DFT results

[r2SCAN] Nb2MnGa3 (space group R-3m): calculated energy band gap = 0.00 eV
[r2SCAN+rVV10 shifted to the HSE06 gap] triclinic C11H16Cl2HgN4 (space group P-1): lowest photon energy with direct absorption coefficient α_dir ≥ 1 μm⁻¹ = 4.83 eV, calculated optical absorption onset relative to Eg = 0.08 eV, lowest photon energy with direct absorption coefficient α_dir ≥ 10 μm⁻¹ = 5.46 eV, coefficient of direct absorption for 589 nm light = 0.00 per μm, ideal PCE at 0.5 μm absorber thickness (direct transitions only) = 0.0 %
[r2SCAN] hexagonal Ir3ScB4 (space group P63/m): distance between nearest boron atoms = 1.73 Å, distance between the nearest iridium and boron atoms = 2.15 Å, distance between the nearest scandium and boron atoms = 2.58 Å
[HSE06] triclinic IO3 (space group P-1): calculated direct band gap = 3.50 eV, bandgap calculated with spin–orbit coupling (SOC) = 3.46 eV, calculated min. direct gap (incl. SOC) = 3.49 eV
[r2SCAN] BaPd3In5 (space group Cmcm): average Ba Bader charge = 1.36 e, average Pd Bader charge = -0.91 e, average In Bader charge = 0.27 e
[r2SCAN] tetragonal AlPd2Zr3 (space group P4/mmm): Pd-site Vzz = -0.54 ×10²¹ V/m², EFG asymmetry parameter η at the Pd site = 0.00, magnitude of e²qQ/h at the Pd site = 8.64 MHz, highest pure quadrupole resonance frequency of palladium = 2.59 MHz, Al-site Vzz = -2.50 ×10²¹ V/m², EFG asymmetry parameter η at the Al site = 0.00
[r2SCAN] TaPd5Al2 (space group I4/mmm): real part ε1 of the complex permittivity for 633 nm light = 19, imaginary part of the dielectric constant at a wavelength of 633 nm = 32
[r2SCAN+rVV10] rhombohedral LaCa2N2 (space group R-3m): single-crystal elastic constant C11 = 137 GPa, single-crystal elastic constant C12 = 39.6 GPa, single-crystal elastic constant C13 = 13.2 GPa, single-crystal elastic constant C33 = 74.9 GPa, single-crystal elastic constant C44 = 2.3 GPa, single-crystal elastic constant C14 = -1.5 GPa
[r2SCAN] Zr2W3Si4 (space group Pnma): electronic density of states at the Fermi level N(EF) = 0.47 per eV per atom
[r2SCAN] orthorhombic CuCa2Ge6 (space group Amm2): electronic density of states at the Fermi level N(EF) = 0.33 per eV per atom
[r2SCAN] orthorhombic Zn5NiY2 (space group Cmcm): average volume per atom = 17.9 A^3/atom
[HSE06] monoclinic Cd2BaK2Te4 (space group C2/m): calculated energy band gap = 1.94 eV